Calculated properties

AgHgAsS3 (Cc) / DFT-PBE / me*: 0.61 m0
ZnSiO3 (R32, no. 155) / DFT-PBEsol / me*: 0.32 m0
La2O2Se (P-3m1, no. 164) / DFT-PBEsol (remark: doubtful) / me*: 0.84 m0
willemite-II Si3N4, uniaxially strained by -0.75% along [111] / GFN1-xTB (tight binding) / me*: 0.77 m0; vs expt.: Si3N4 (amorphous): electron mass = 0.5 m_e (film, approximate value)
InAl2F9 (P4/mmm) / DFT-PBEsol / me*: 0.65 m0
CdCl2 (P42/mnm, no. 136) / GLLB-SC / me*: 0.36 m0
ordered Sn0.5Ge0.25Si0.25O2 (C2, no. 5), (100) in-plane biaxial strain of +0.75% / DFT-PBEsol / me*: 0.47 m0
Al3P2As (Cm) / DFT-r2SCAN (remark: doubtful) / me*: 0.32 m0
ordered NaCl0.6Br0.4 (Immm, no. 71) / optB88-vdW / me*: 0.36 m0
Ag3VO4 (C2/c) / DFT-PBEsol / me*: 1.27 m0
Si2CGe (I-42d, no. 122), (001) in-plane biaxial strain of +2% / DFT-r2SCAN / me*: 0.27 m0
Mg4ZnCdO6 (Pm), +1% biaxial strain in the (001) plane, other dimensions held / DFT-PBE / me*: 0.28 m0